Calculated properties

crystal  space group  functional  result
C2H3N (ethanenitrile)  No. 36  r2SCAN+rVV10  average phonon frequency of the C atoms 746 1/cm; average phonon frequency of the H atoms 1621 1/cm; average phonon frequency of the N atoms 505 1/cm
H3ISr2  No. 164  r²SCAN  average phonon frequency of the Sr atoms 109 1/cm; average phonon frequency of the H atoms 787 1/cm; average phonon frequency of the I atoms 74 1/cm
AlBa2S5Sc  No. 36  r2SCAN+rVV10  average phonon frequency of the Ba atoms 93 1/cm; average phonon frequency of the Sc atoms 209 1/cm; average phonon frequency of the Al atoms 317 1/cm; average phonon frequency of the S atoms 227 1/cm
Cd3HgO4  No. 31  r²SCAN  centroid of the phonon DOS 240 1/cm; Debye temperature Θ_D based on the mean phonon frequency ⟨ω⟩ 461 K; max. phononic bandgap width 93 1/cm; phonon zero-point energy E_ZP 44.7 meV per atom; specific heat capacity at constant volume c_V (T = 298 K) 0.286 J g⁻¹ K⁻¹
GaPS3Se  No. 1  r²SCAN  average phonon frequency of the Ga atoms 174 1/cm; average phonon frequency of the P atoms 397 1/cm; average phonon frequency of the Se atoms 145 1/cm; average phonon frequency of the S atoms 252 1/cm
CuFSeSr  No. 129  r²SCAN  average phonon frequency of the Sr atoms 131 1/cm; average phonon frequency of the Cu atoms 85 1/cm; average phonon frequency of the Se atoms 139 1/cm; average phonon frequency of the F atoms 259 1/cm
Cs2SnI6 (dicesium tin hexaiodide)  No. 225  r2SCAN+rVV10  centroid of the phonon DOS 69 1/cm; Debye temperature Θ_D based on the mean phonon frequency ⟨ω⟩ 133 K; max. phononic bandgap width 26 1/cm; phonon zero-point energy E_ZP 12.9 meV per atom; specific heat capacity at constant volume c_V (T = 298 K) 0.193 J g⁻¹ K⁻¹
BiCoO6Ru  No. 149  r2SCAN+U  average phonon frequency of the Bi atoms 94 1/cm; average phonon frequency of the Co atoms 326 1/cm; average phonon frequency of the Ru atoms 260 1/cm; average phonon frequency of the O atoms 428 1/cm
Cs2UCl6 (dicesium uranium hexachloride)  No. 164  r2SCAN+U  average phonon frequency of the Cs atoms 45 1/cm; average phonon frequency of the U atoms 101 1/cm; average phonon frequency of the Cl atoms 138 1/cm
Sc4InN3  P63/mmc  r²SCAN  average phonon frequency of the Sc atoms 271 1/cm; average phonon frequency of the In atoms 103 1/cm; average phonon frequency of the N atoms 469 1/cm
Co(C10H8N2)(C2O4)  No. 5  r2SCAN+rVV10  average phonon frequency of the N atoms 727 1/cm; average phonon frequency of the H atoms 1678 1/cm; average phonon frequency of the Co atoms 217 1/cm; average phonon frequency of the C atoms 874 1/cm; average phonon frequency of the O atoms 511 1/cm
Ca3UO6 (tricalcium uranate)  No. 14  r²SCAN  average phonon frequency of the Ca atoms 215 1/cm; average phonon frequency of the U atoms 168 1/cm; average phonon frequency of the O atoms 369 1/cm
Ag3AsF12  No. 2  r²SCAN  average phonon frequency of the Ag atoms 160 1/cm; average phonon frequency of the As atoms 341 1/cm; average phonon frequency of the F atoms 302 1/cm
CaTaO2N (calcium tantalum oxynitride)  No. 26  r²SCAN  average phonon frequency of the Ca atoms 203 1/cm; average phonon frequency of the Ta atoms 174 1/cm; average phonon frequency of the O atoms 411 1/cm; average phonon frequency of the N atoms 523 1/cm
OSnSrTe  No. 62  r2SCAN+rVV10  average phonon frequency of the Sr atoms 123 1/cm; average phonon frequency of the Sn atoms 108 1/cm; average phonon frequency of the O atoms 366 1/cm; average phonon frequency of the Te atoms 86 1/cm
Bi2Se6Sn3  No. 166  r2SCAN+rVV10  average phonon frequency of the Bi atoms 71 1/cm; average phonon frequency of the Sn atoms 77 1/cm; average phonon frequency of the Se atoms 113 1/cm
Ag2W2O7  P-1  r²SCAN  average phonon frequency of the Ag atoms 92 1/cm; average phonon frequency of the W atoms 192 1/cm; average phonon frequency of the O atoms 456 1/cm
stannite copper magnesium tin selenide  -  r²SCAN  average phonon frequency of the Cu atoms 113 1/cm; average phonon frequency of the Mg atoms 240 1/cm; average phonon frequency of the Sn atoms 138 1/cm; average phonon frequency of the Se atoms 149 1/cm
Al4S7Zn  No. 31  r2SCAN+rVV10  average phonon frequency of the Zn atoms 147 1/cm; average phonon frequency of the Al atoms 332 1/cm; average phonon frequency of the S atoms 257 1/cm
Cu2Al3  P-3m1  r²SCAN  average phonon frequency of the Cu atoms 161 1/cm; average phonon frequency of the Al atoms 260 1/cm
ZnGeN2  P21/c  r²SCAN  average phonon frequency of the Zn atoms 185 1/cm; average phonon frequency of the Ge atoms 277 1/cm; average phonon frequency of the N atoms 584 1/cm
ZnInGeAs3  Cm  r2SCAN+rVV10  centroid of the phonon DOS 165 1/cm; Debye temperature Θ_D based on the mean phonon frequency ⟨ω⟩ 317 K; max. phononic bandgap width 0 1/cm; phonon zero-point energy E_ZP 30.8 meV per atom; specific heat capacity at constant volume c_V (T = 298 K) 0.294 J g⁻¹ K⁻¹
Cs2Hg3Se4  No. 72  r2SCAN+rVV10  average phonon frequency of the Cs atoms 53 1/cm; average phonon frequency of the Hg atoms 64 1/cm; average phonon frequency of the Se atoms 124 1/cm
ZnBe2S3  Fdd2  r²SCAN  average phonon frequency of the Zn atoms 162 1/cm; average phonon frequency of the Be atoms 487 1/cm; average phonon frequency of the S atoms 292 1/cm
CsKYb2P2  P4mm  r2SCAN+rVV10  centroid of the phonon DOS 118 1/cm; Debye temperature Θ_D based on the mean phonon frequency ⟨ω⟩ 226 K; max. phononic bandgap width 70 1/cm; phonon zero-point energy E_ZP 21.9 meV per atom; specific heat capacity at constant volume c_V (T = 298 K) 0.249 J g⁻¹ K⁻¹
IrO4Ru  No. 109  r²SCAN  centroid of the phonon DOS 434 1/cm; Debye temperature Θ_D based on the mean phonon frequency ⟨ω⟩ 833 K; max. phononic bandgap width 74 1/cm; phonon zero-point energy E_ZP 80.8 meV per atom; specific heat capacity at constant volume c_V (T = 298 K) 0.289 J g⁻¹ K⁻¹
olivine-type GeNaO4Sm  -  r²SCAN  average phonon frequency of the Na atoms 194 1/cm; average phonon frequency of the Sm atoms 140 1/cm; average phonon frequency of the Ge atoms 297 1/cm; average phonon frequency of the O atoms 433 1/cm
AgAl5Se8  No. 111  r2SCAN+rVV10  average phonon frequency of the Ag atoms 79 1/cm; average phonon frequency of the Al atoms 308 1/cm; average phonon frequency of the Se atoms 149 1/cm
Cu8O7  I-4m2  r²SCAN  average phonon frequency of the Cu atoms 194 1/cm; average phonon frequency of the O atoms 446 1/cm
MnInO3 (indium manganite)  No. 185  r2SCAN+U  average phonon frequency of the Mn atoms 264 1/cm; average phonon frequency of the In atoms 165 1/cm; average phonon frequency of the O atoms 435 1/cm
InO6SbZn2  No. 146  r²SCAN  average phonon frequency of the Zn atoms 173 1/cm; average phonon frequency of the In atoms 175 1/cm; average phonon frequency of the Sb atoms 240 1/cm; average phonon frequency of the O atoms 446 1/cm
Be4SeTe3  No. 115  r²SCAN  average phonon frequency of the Be atoms 444 1/cm; average phonon frequency of the Te atoms 124 1/cm; average phonon frequency of the Se atoms 154 1/cm